SevenNet-0 (machine-learned potential) run on Sc6Al2CO (Fm-3m) finished: isotropic aggregate VP = 6.704 km/s, transverse sound velocity vt of the polycrystalline aggregate = 3.522 km/s, θD^el = 450.4 K